Calculated properties

- Fe7Ga (Fm-3m): DFT-r2SCAN volume 12.2 Å³ per atom
- RbGeIO6 (P312): r2SCAN+rVV10 shear modulus 33 GPa, Young's modulus 85 GPa
- FeCr2O7 (P1): r2SCAN+U net moment 0.40 μB per atom
- Rb2Cu3V2S8 (C2): DFT-r2SCAN net moment 0.00 μB per atom